DFT-r2SCAN run on Al4 Ga1 In1 Pd4 in C2/m, -3% axial strain along [001] at fixed cross-section finished: density of states N(E) averaged over approximately E_F ± 0.2 eV = 0.232 states/eV per atom, energy relative to the unstrained structure = 10.35 meV/atom, tension-positive uniaxial stress = -6.922 GPa
DFT (LDA) run on Ag1 Ca1 H6 Rh1 in F-43m finished: calculated E_g^dir = 3.047 eV
DFT-r2SCAN run on Mg1 Se1 Te1 Zn1 in Cc finished: calculated E_g^dir = 2.372 eV
HSE03 run on C1 Lu4 S2 in Cmmm finished: calculated VBM–CBM gap = 0.0 eV
GW (G₀W₀@r²SCAN) run on O3 Sr1 Zr1 in Pnma finished: calculated VBM–CBM gap = 5.5 eV
DFT-HSE06 run on Al2AsSb in Pmn21, on the lattice of Ga2AsSb finished: calculated E_g^dir = 1.484 eV
SevenNet-l3i5 (machine-learned potential) run on Ga3 In1 Sb2 in P-3m1 finished: θ_D^el = 70.65 K
DFT-r2SCAN run on W2GeSi in Fm-3m finished: density of states N(E) averaged over approximately E_F ± 0.2 eV = 1.040 states/eV per atom, avg. Fermi velocity v_F = 4.374 10⁵ m/s